First-principles data

- Ca6NiN5 (space group P63/mcm, no. 193): r2SCAN average Ca Bader charge 1.42 e, average Ni Bader charge 0.51 e, average N Bader charge -1.80 e